Simulation summary

r2SCAN+rVV10 predicts that the reaction Si-O + HCl → Si-Cl + H-O of one molecule with one Si-O bond in amorphous SiOₓ with x = 1.5 (modelled as Si44O66) (at one 1.63 Å bond picked as typical, with the attacked Si bonded to 4 O, and the leaving O to 2 Si at an angle of 156° to the bond) (remark: not checked against measurements; the glass is a bond-switching model) has an energy of the molecule beside the bond before it reacts (relative to the free gas and the empty glass) of -0.14 eV.

PBE0-D3(BJ) on r2SCAN+rVV10 geometries gives the reaction Ge-Ge + HCl → Ge-Cl + H-Ge of one molecule with one Ge-Ge bond in amorphous GeSe (at one 2.5 Å bond picked as typical, with the attacked Ge bonded to 3 Se and 1 Ge, and the leaving Ge to 4 Ge at angles of 82°, 107° and 112° to the bond) (remark: not checked against measurements; a learned potential made the glass) an energy of the molecule beside the bond before it reacts (relative to the free gas and the empty glass) of 0.48 eV.

r2SCAN+rVV10 gives the reaction Mg-O + H2 → Mg-H + H-O of one molecule with one Mg-O bond in amorphous phase of MgSiO3 (one representative bond of length 1.99 Å between the attacked Mg (bound to 5 O) and the departing O (bound to 1 Si and 2 Mg, at 121° and 145° to the bond)) (remark: not checked against measurements; a learned potential made the glass; the search is unsure in glasses with a metal) an energy of the molecule beside the bond before it reacts (relative to the free gas and the empty glass) of 0.21 eV.

r2SCAN+rVV10 gives the reaction Si-N + H2 → Si-H + H-N of one molecule with one Si-N bond in amorphous phase of Hf2Si2O5N2 (one site chosen for a low-lying product: 1.78 Å bond, attacked Si with 3 O and 1 N neighbors, leaving N with 3 Si neighbors, angles to the bond 116° and 120°) (remark: not checked against measurements; a learned potential made the glass; the search is unsure in glasses with a metal) an energy of the molecule beside the bond before it reacts (relative to the free gas and the empty glass) of 0.35 eV.

r2SCAN+rVV10 gives the reaction P=O + HCl → P(Cl)-OH of one molecule with one P=O bond in phosphosilicate glass with one P to eight Si (modelled as Si32P4O74) (at one 1.45 Å bond picked as typical, with the attacked P bonded to O at 1.45, O at 1.55, O at 1.55 and O at 1.59 Å, and the double bond's O to 1 P) (remark: not checked against measurements; the glass is a bond-switching model) an energy of the molecule beside the bond before it reacts (relative to the free gas and the empty glass) of -0.35 eV.

rev-vdW-DF2 on r2SCAN+rVV10 geometries predicts that the reaction As-As + HF → As-F + H-As of one molecule with one As-As bond in amorphous phase of As2Se3 (d(As–As) = 2.46 Å for a single typical bond, attacked As: 2 Se, 1 As, leaving As: 2 Se, 1 As, at 88/105° to the bond) (remark: not checked against measurements; a learned potential made the glass) has an energy of the molecule beside the bond before it reacts (relative to the free gas and the empty glass) of -0.41 eV.

rev-vdW-DF2 on r2SCAN+rVV10 geometries predicts that the reaction Ta-O + CH3OH → Ta-OCH3 + H-O of one molecule with one Ta-O bond in amorphous phase of Ta2O5 (attack on Ta bonded to 6 O, cleaving one typical 1.84 Å bond to O that bridges 2 Ta at 145°) (remark: not checked against measurements; a learned potential made the glass; other bonds change too; the search is unsure in glasses with a metal; includes a lasting rearrangement of the glass) has an energy of the molecule beside the bond before it reacts (relative to the free gas and the empty glass) of 0.58 eV.

r2SCAN on r2SCAN+rVV10 geometries predicts that the reaction Ge-S + NH3 → Ge-NH2 + H-S of one molecule with one Ge-S bond in amorphous GeS2 (at one 2.42 Å bond picked for a low product, with the attacked Ge bonded to 2 S, and the leaving S to 2 Ge at an angle of 89° to the bond) (remark: not checked against measurements; a learned potential made the glass; includes a lasting rearrangement of the glass) has an energy of the molecule beside the bond before it reacts (relative to the free gas and the empty glass) of -0.38 eV.

r2SCAN on r2SCAN+rVV10 geometries gives the reaction Te-O + NH3 → Te-NH2 + H-O of one molecule with one Te-O bond in amorphous phase of TeO2 (attack on Te bonded to 4 O, cleaving one typical 2.03 Å bond to O that bridges 2 Te at 123°) (remark: not checked against measurements; a learned potential made the glass; other bonds change too) an energy of the molecule beside the bond before it reacts (relative to the free gas and the empty glass) of 0.09 eV.

rev-vdW-DF2 on r2SCAN+rVV10 geometries gives the reaction La-O + NH3 → La-NH2 + H-O of one molecule with one La-O bond in amorphous La2O3 (at one 2.55 Å bond picked for a low transition state, with the attacked La bonded to 6 O, and the leaving O to 4 La at angles of 89°, 94° and 122° to the bond) (remark: not checked against measurements; a learned potential made the glass; other bonds change too; the search is unsure in glasses with a metal) an energy of the molecule beside the bond before it reacts (relative to the free gas and the empty glass) of -0.02 eV.

r2SCAN on r2SCAN+rVV10 geometries gives the reaction Si-O + HBr → Si-Br + H-O of one molecule with one Si-O bond in amorphous SiO2 structure of typical density obtained via bond-switching moves (one bond selected for low E_TS, r = 1.64 Å, CN(attacked Si) = 4 O, CN(leaving O) = 2 Si, θ(Si–O–Si) = 113°) (remark: not checked against measurements; the glass is a bond-switching model) an energy of the molecule beside the bond before it reacts (relative to the free gas and the empty glass) of 0.06 eV.

rev-vdW-DF2 on r2SCAN+rVV10 geometries predicts that the reaction Si-O + H2S → Si-SH + H-O of one molecule with one Si-O bond in non-crystalline silicon oxycarbide containing 9 atom % C but no H (simulation cell Si42C10O64) (at a typical Si–O–Si linkage of 129°, breaking bond 1.66 Å, target Si bonded to 3 O and 1 C, leaving O to 2 Si) (remark: not checked against measurements; the glass is a bond-switching model) has an energy of the molecule beside the bond before it reacts (relative to the free gas and the empty glass) of -0.41 eV.

PBE0-D3(BJ) on r2SCAN+rVV10 geometries gives the reaction Si-C + CH3OH → Si-OCH3 + H-C of one molecule with one Si-C bond in hydrogenated amorphous SiC with 42 atomic percent hydrogen (simulated as Si40C44H60) (at one 1.88 Å bond picked as typical, with the attacked Si bonded to 3 C and 1 Si, and the leaving C to 2 H and 2 Si at angles of 101°, 113° and 116° to the bond) (remark: not checked against measurements; the glass is a bond-switching model) an energy of the molecule beside the bond before it reacts (relative to the free gas and the empty glass) of -0.06 eV.

r2SCAN+rVV10 gives the reaction Si-C + H2S → Si-SH + H-C of one molecule with one Si-C bond in amorphous SiOCN containing 11 atomic percent hydrogen (modeled as Si40O40N18C10H14) (one typical scissile bond of 1.86 Å, first coordination shell of the attacked Si: 2 O, 1 N, 1 C, of the leaving C: 2 H, 2 Si at 109°, 110° and 112° from the bond) (remark: not checked against measurements; the glass is a bond-switching model) an energy of the molecule beside the bond before it reacts (relative to the free gas and the empty glass) of -0.64 eV.

r2SCAN on r2SCAN+rVV10 geometries gives the reaction La-O + NH3 → La-NH2 + H-O of one molecule with one La-O bond in amorphous phase of La2Hf2O7 (one scissile bond of 2.43 Å picked for a low-energy TS, attacked La centre bearing 5 O, departing O bearing 1 Hf and 2 La at 118° and 129° to the scissile bond) (remark: not checked against measurements; a learned potential made the glass; other bonds change too; the search is unsure in glasses with a metal) an energy of the molecule beside the bond before it reacts (relative to the free gas and the empty glass) of 0.24 eV.

r2SCAN+rVV10 predicts that the reaction Si-H + HBr → Si-Br + H2 of one molecule with one Si-H bond in H12Si108 model of a-Si:H with 10% H (one 1.49 Å Si–H bond picked for a low transition state, attacked Si bonded to H at 1.49 Å and Si at 2.37, 2.42 and 2.48 Å, leaving H bonded to 1 Si) (remark: not checked against measurements; a learned potential made the glass; some cells of the glass have a lower form) has an energy of the molecule beside the bond before it reacts (relative to the free gas and the empty glass) of -0.11 eV.

r2SCAN+rVV10 predicts that the reaction Al-O + NH3 → Al-NH2 + H-O of one molecule with one Al-O bond in amorphous phase of Al3O3N (one typical site, r(Al–O) = 1.86 Å, CN of attacked Al = 5 O + 1 N, CN of leaving O = 3 Al, θ(Al–O–Al) = 129°, 140° from the reacting bond) (remark: not checked against measurements; a learned potential made the glass; other bonds change too; the search is unsure in glasses with a metal; includes a lasting rearrangement of the glass) has an energy of the molecule beside the bond before it reacts (relative to the free gas and the empty glass) of 2.18 eV.

r2SCAN on r2SCAN+rVV10 geometries predicts that the reaction Si-O + CH3OH → Si-OCH3 + H-O of one molecule with one Si-O bond in amorphous carbon-doped silicon oxide (SiCOH) with a methyl/Si molar ratio of unity (represented by Si22C22O33H66) (for one 1.64 Å Si–O bond selected for low transition-state energy, attacked Si coordinated by 3 O and 1 C, leaving O by 2 Si, Si–O–Si angle 127°) (remark: not checked against measurements; the glass is a bond-switching model) has an energy of the molecule beside the bond before it reacts (relative to the free gas and the empty glass) of -0.29 eV.

rev-vdW-DF2 on r2SCAN+rVV10 geometries predicts that the reaction Na-O + H2 → Na-H + H-O of one molecule with one Na-O bond in amorphous phase of Na2Si2O5 (at one 2.34 Å bond picked for a low transition state and for a low product, with the attacked Na bonded to 4 O, and the leaving O to 1 Si and 3 Na at angles of 101°, 104° and 135° to the bond) (remark: not checked against measurements; a learned potential made the glass; the search is unsure in glasses with a metal) has an energy of the molecule beside the bond before it reacts (relative to the free gas and the empty glass) of -0.09 eV.

rev-vdW-DF2 on r2SCAN+rVV10 geometries predicts that the reaction Ta-N + H2S → Ta-SH + H-N of one molecule with one Ta-N bond in amorphous phase of Ta3N5 (for one 2.09 Å bond chosen as representative, with 5 N around the Ta under attack and 4 Ta around the leaving N, at 97°, 99° and 148° to the bond) (remark: not checked against measurements; a learned potential made the glass; other bonds change too; the search is unsure in glasses with a metal) has an energy of the molecule beside the bond before it reacts (relative to the free gas and the empty glass) of 1.43 eV.

rev-vdW-DF2 on r2SCAN+rVV10 geometries predicts that the reaction Si-C + H2 → Si-H + H-C of one molecule with one Si-C bond in amorphous Si46N32C26H28 (SiCN:H, [H] = 21 at.%) (for one representative 1.9 Å Si–C bond, attacked Si coordinated by 3 N and 1 C, leaving C by 1 H and 3 Si, at 87°, 123° and 136° to the breaking bond) (remark: not checked against measurements; the glass is a bond-switching model; this glass's gap and easiest reactions may be those of defects) has an energy of the molecule beside the bond before it reacts (relative to the free gas and the empty glass) of 0.17 eV.

r2SCAN+rVV10 predicts that the reaction Si-N + CH3OH → Si-OCH3 + H-N of one molecule with one Si-N bond in amorphous SiBCN containing 8 atomic percent hydrogen (modeled as Si28B24N54C8H10) (local geometry of one site picked for low-energy transition and final states: 1.84 Å bond from the attacked Si (4 N ligands) to the leaving N (bound to 3 Si, angles to the bond 108° and 129°)) (remark: not checked against measurements; the glass is a bond-switching model; this glass's gap and easiest reactions may be those of defects) has an energy of the molecule beside the bond before it reacts (relative to the free gas and the empty glass) of -1.08 eV.

PBE0-D3(BJ) on r2SCAN+rVV10 geometries gives the reaction Ca-O + H2 → Ca-H + H-O of one molecule with one Ca-O bond in amorphous phase of CaMgSi2O6 (one 2.47-Å bond chosen as typical, the Ca under attack bonded to 5 O, the departing O to 1 Si, 2 Mg and 1 Ca at 92°, 97° and 117° to that bond) (remark: not checked against measurements; a learned potential made the glass; the search is unsure in glasses with a metal; includes a lasting rearrangement of the glass) an energy of the molecule beside the bond before it reacts (relative to the free gas and the empty glass) of -0.05 eV.

PBE0-D3(BJ) on r2SCAN+rVV10 geometries gives the reaction Si-CH3 + H2S → Si-SH + CH4 of one molecule with one Si-CH3 bond in porous OSG (SiCOH) with CH3/Si = 2/3 (Si27C18O45H54 cell) (at one 1.84 Å bond picked as typical, with the attacked Si bonded to O at 1.62, O at 1.62, O at 1.64 and C at 1.84 Å, and the leaving C to H at 1.09, H at 1.09, H at 1.10 and Si at 1.84 Å at angles of 111°, 111° and 111° to the bond) (remark: not checked against measurements; the glass is a bond-switching model) an energy of the molecule beside the bond before it reacts (relative to the free gas and the empty glass) of -0.36 eV.

rev-vdW-DF2 on r2SCAN+rVV10 geometries predicts that the reaction Si-CH3 + HBr → Si-Br + CH4 of one molecule with one Si-CH3 bond in organosilica glass (SiCOH) with Si:CH3 = 3:1 (model composition Si30C10O55H30) (for one representative 1.83 Å Si–C bond, attacked Si coordinated by 3 O and 1 C, leaving C by 3 H and 1 Si, at 109°, 111° and 112° to the breaking bond) (remark: not checked against measurements; the glass is a bond-switching model) has an energy of the molecule beside the bond before it reacts (relative to the free gas and the empty glass) of -0.19 eV.

PBE0-D3(BJ) on r2SCAN+rVV10 geometries predicts that the reaction Ge-O + NH3 → Ge-NH2 + H-O of one molecule with one Ge-O bond in amorphous phase of GeO2 (one bond chosen for product stability, 1.76 Å long, coordination 4 O at the attacked Ge and 2 Ge at the leaving O, angle at that O 142°) (remark: not checked against measurements; a learned potential made the glass) has an energy of the molecule beside the bond before it reacts (relative to the free gas and the empty glass) of -0.52 eV.

PBE0-D3(BJ) on r2SCAN+rVV10 geometries gives the reaction Sn-O + NH3 → Sn-NH2 + H-O of one molecule with one Sn-O bond in amorphous phase of ZnSnO3 (for one 1.96 Å Sn–O bond chosen for a low-energy transition state, attacked Sn bonded to 5 O, leaving O bonded to 1 Sn and 2 Zn at 110° and 112° to that bond) (remark: not checked against measurements; a learned potential made the glass; other bonds change too; the search is unsure in glasses with a metal; includes a lasting rearrangement of the glass) an energy of the molecule beside the bond before it reacts (relative to the free gas and the empty glass) of 0.56 eV.

rev-vdW-DF2 on r2SCAN+rVV10 geometries gives the reaction Si-OH + HBr → Si-Br + H2O of one molecule with one Si-OH bond in amorphous SiO2 network averaging 1/6 OH group per Si atom (model stoichiometry Si36O75H6) (at one typical 1.61 Å bond of the attacked SiO4 unit, leaving O attached to 1 H and 1 Si, its other bond at 121° to this one) (remark: not checked against measurements; the glass is a bond-switching model; includes a lasting rearrangement of the glass) an energy of the molecule beside the bond before it reacts (relative to the free gas and the empty glass) of -0.39 eV.

PBE0-D3(BJ) on r2SCAN+rVV10 geometries gives the reaction Nb-O + HBr → Nb-Br + H-O of one molecule with one Nb-O bond in amorphous phase of Nb2O5 (attack on Nb bonded to 7 O, cleaving one typical 1.94 Å bond to O that bridges 2 Nb at 166°) (remark: not checked against measurements; a learned potential made the glass; the search is unsure in glasses with a metal) an energy of the molecule beside the bond before it reacts (relative to the free gas and the empty glass) of 0.82 eV.

PBE0-D3(BJ) on r2SCAN+rVV10 geometries gives the reaction Si-O + H2 → Si-H + H-O of one molecule with one Si-O bond in amorphous phase of Si4O5N2 (at a typical Si–O–Si linkage of 124°, breaking bond 1.62 Å, target Si bonded to 3 O and 1 N, leaving O to 2 Si) (remark: not checked against measurements; a learned potential made the glass) an energy of the molecule beside the bond before it reacts (relative to the free gas and the empty glass) of -0.09 eV.

rev-vdW-DF2 on r2SCAN+rVV10 geometries gives the reaction Si-O + NH3 → Si-NH2 + H-O of one molecule with one Si-O bond in amorphous TiSi2O6 (at one 1.66 Å bond picked for a low transition state, with the attacked Si bonded to 4 O, and the leaving O to 1 Si and 1 Ti at an angle of 142° to the bond) (remark: not checked against measurements; a learned potential made the glass; other bonds change too; the search is unsure in glasses with a metal; counted from a lower form of the glass) an energy of the molecule beside the bond before it reacts (relative to the free gas and the empty glass) of -0.18 eV.

r2SCAN+rVV10 gives the reaction Si-Si + H2 → Si-H + H-Si of one molecule with one Si-Si bond in SiN:H (Si-rich, amorphous, H content 13 at.%, model Si52N56H16) (at one 2.6 Å bond selected for low transition-state energy, attacked Si coordinated by 2 N and 2 Si, leaving Si by 1 N and 3 Si, its other bonds at 109°, 112° and 126° to the breaking bond) (remark: not checked against measurements; the glass is a bond-switching model) an energy of the molecule beside the bond before it reacts (relative to the free gas and the empty glass) of -0.11 eV.